Simulation summary

We ran GGA-PBEsol on Ag substituting for Cu in Au3CuNi2Sn2 (space group Amm2) (1 in 4) (remark: doubtful) and found that its energy of substitution is 0.26 eV. We ran GGA-PBEsol on a Cl<sub>O</sub> center (next to 2 Ge and 1 Sn) in ordered Ge<sub>0.5</sub>Sn<sub>0.5</sub>O<sub>2</sub> (space group Cmmm) (1 out of 16) and found that its energy of substitution is 3.28 eV.